PBEsol gives ZrNb3N4 [Pm-3m] (remark: doubtful: the cell and its end members may not have kept one structure) a ΔH_mix relative to ZrN (Fm-3m) and NbN (Fm-3m) of 13.79 meV/atom.
r²SCAN predicts that ZrNbN2 [P4/mmm, no. 123] (remark: doubtful: the cell and its end members may not have kept one structure) has a ΔH_mix relative to ZrN (Fm-3m) and NbN (Fm-3m) of 17.33 meV/atom.